Computed values

LaPdGaAl [#160], (11-20)-oriented surface, slab thickness = 8.5 Å by r2SCAN => surface formation energy 1.3 J/m2